WMo2STe3Se2 (space group Cm), -1.5% biaxial strain in the (001) plane; RS-DDH; calculated minimum direct band gap 1.778 eV
Cd2Mg2SeTe3 (space group #160); PBEsol; calculated minimum direct band gap 1.065 eV
Ge5C (space group #4), +1.5% [010] uniaxial strain; HSE06; calculated electronic band gap 0.00 eV
Sc2InN3 (space group #12); r²SCAN (remark: without LO-TO splitting); highest optical phonon frequency at Γ 619 1/cm